Crystal, System, Method, Remark, Projectile depth d(t = 1.3 fs) [Å], Projectile depth d(t = 10.3 fs) [Å], Projectile depth d(t = 19.3 fs) [Å], Projectile depth d(t = 28.3 fs) [Å], Projectile depth d(t = 29.8 fs) [Å], Projectile depth d(t = 43.2 fs) [Å]
amorphous SiO2 surface with a free OH density of 1.4 nm⁻², "one impact of a neutral 25 eV Kr atom, 0° off-normal, 0 K slab, initial line of flight 0.34 Å from O (z = 0.6 Å) and 1.46 Å from Si (z = 1.2 Å), depth z positive into the slab from the outermost host atom", r2SCAN molecular dynamics, "one trajectory, not a mean; a learned potential made the glass", -2.81, -2.12, -1.45, -0.85, -0.76, -0.12